First-principles data

When TiB$_2$ (Cmmm) is calculated with r2SCAN meta-GGA, the bulk modulus is 266 GPa. In experiments on TiB2 (P6/mmm), the bulk modulus is 244 GPa.
When GdMgIr$_4$ (F$\bar{4}$3m) is calculated with r2SCAN meta-GGA, the bulk modulus is 209 GPa.
When LiPaN$_2$ (I4$_1$/amd) is calculated with r2SCAN meta-GGA, the bulk modulus is 168 GPa.
We ran r2SCAN+rVV10 on RbTlPb$_2$F$_6$ (Pmc2$_1$) and found that its bulk modulus is 25 GPa.
When Li$_2$ThGe$_2$ (P4/nmm) (NM calculation) is calculated with r2SCAN meta-GGA, the bulk modulus is 67 GPa.
When CaHgF4 (I41/amd) is calculated with r2SCAN+rVV10, the bulk modulus is 101 GPa.
When Na$_3$AlF$_6$ (P2$_1$/c) is calculated with r2SCAN meta-GGA, the bulk modulus is 58 GPa.
We ran r2SCAN+rVV10 on rock-salt TlCl (Fm-3m) and found that its bulk modulus is 25 GPa. Measurements on TlCl (Pm-3m) find a bulk modulus of 23.8 GPa.
We ran r2SCAN meta-GGA on MgAl$_2$Si$_2$ (P$\bar{3}$m1) and found that its bulk modulus is 70 GPa.
When WReB (C2/m) is calculated with r2SCAN meta-GGA, the bulk modulus is 370 GPa.
When Ni$_4$BeAl (P4/mmm) is calculated with r2SCAN meta-GGA, the bulk modulus is 200 GPa.
When Li$_2$Ge(CN$_2$)$_2$ (P$\bar{3}$m1) is calculated with r2SCAN+rVV10, the bulk modulus is 67 GPa.
When LiBe$_2$BO$_4$ (I$\bar{4}$2m) is calculated with r2SCAN meta-GGA, the bulk modulus is 206 GPa.
We ran r2SCAN meta-GGA on Pd$_2$ZrF$_8$ (I422) (NM calculation) and found that its bulk modulus is 64 GPa.
When Cs$_2$NaNbF$_6$ (Fm$\bar{3}$m) is calculated with r2SCAN meta-GGA, the bulk modulus is 41 GPa.
We ran r2SCAN meta-GGA on CrNiP$_4$ (P2$_1$2$_1$2) (NM calculation) and found that its bulk modulus is 152 GPa.